Computed values

Q: What does DFT-r2SCAN give for FeCo2Pd (I-4)?
A: The total magnetic moment per atom is 1.76 μB per atom.